We ran r2SCAN+rVV10 on MgAuGa [P-62m] and found that its current spin polarization (I_maj − I_min)/(I_maj + I_min) is 0.00 %, its v_F (rms) is 9.37 10⁵ m/s, its smallest unscreened plasma frequency for any polarisation direction is 5.62 eV, its ρ_0λ is 14.2 10⁻¹⁶ Ω m², its resistivity times electron mean free path along the axis where the product is smallest is 12.0 10⁻¹⁶ Ω m² and its resistivity scaling figure of merit ρ_0 × λ (worst axis) is 15.7 10⁻¹⁶ Ω m².
When TlAlGeSiO6 [I41/a, No. 88] is calculated with r2SCAN, the density is 4.59 g/cm3, the signed distance to the hull of all other phases (positive above) is 7 meV atom⁻¹ and the cohesive energy E_c is 5.56 eV atom⁻¹.
We ran r2SCAN+rVV10 on Cs8Rb9O4 [P-3, No. 147] and found that its density is 2.55 g/cm3, its signed distance to the hull of all other phases (positive above) is 47 meV atom⁻¹, its cohesive energy E_c is 1.83 eV atom⁻¹ and its DOS at E_F is 0.42 per eV per atom.
When VMn2Co3Ge3 [Amm2] is calculated with r2SCAN, the magnetization M is 1.41 μB per atom.